First-principles data

chlorine-passivated Si(111) surface with one Cl per outermost Si atom, Ru atom (in O2Ru; bonded to 2 O, and to Cl of the surface) of reacted RuO4 (split into ClO2Ru (with Cl from the slab, on Si) and 2 × O (on Si)), adsorbed at an areal density of 0.87/nm² / r²SCAN ΔSCF on r²SCAN+rVV10 geometries (remark: not checked against measurements; other products may be lower; less sure for a transition metal in a compound) / initial-state term of ΔEB(Ru 3d5/2) relative to Ru attached to 4 O in RuO₄ gas -4.49 eV